Within ωB97X-D3(BJ), gaseous pyridazine is found to have a least positive Hirshfeld partial charge among the CH groups of 0.03 e, a highest q_Hirshfeld among the CH groups of 0.09 e and a charge on each nitrogen atom by Hirshfeld partitioning of -0.12 e.